Simulation summary

formula	symmetry	system	method	remark	result
OsTe2	-	(010) film, about 13 Å thick, with S for the outermost Te	MVS	-	D(E) averaged from about 0.2 eV below to about 0.2 eV above EF 0.224 states/eV per atom
Sb2STe2	-	neutral S vacancy (6-fold site) in a sheet, 40-atom cell, from the pure elements	DFT-r2SCAN	doubtful: the cells may differ in a second way, such as a distortion that only some of them made, so their differences needn't come from the stated change	E_f 1.3 eV
Mg2GeSiN4	Pmn21	(010) surface, 11.4 Å film	r²SCAN+D3(BJ)-ATM	-	ionisation energy 4.5 eV
InSb5Te9	P1	-	rVV10	-	D(E) averaged from about 0.4 eV below to about 0.4 eV above EF 0.244 states/eV per atom
BaPdN	P42/mmc	Cl substituting for N, 1 in 8	vdW-DF-cx	-	D(E) averaged from about 0.4 eV below to about 0.4 eV above EF 0.459 states/eV per atom
MgZrRhZn	F-43m	(110) surface, 4.5 Å film	DFT-r2SCAN	-	D(E) averaged from about 0.2 eV below to about 0.2 eV above EF 1.095 states/eV per atom
InIr2W	P4/mmm	Pb(In) center, 1 out of 8	PET-OMat-S (machine-learned potential)	-	substitution energy 1.6 eV
Sr5SSe4(100) slab	I4/mmm	slab thickness = 4.4 Å	HISS	doubtful: it includes the strain energy of another functional's geometry	surface energy γ 0.7 J/m^2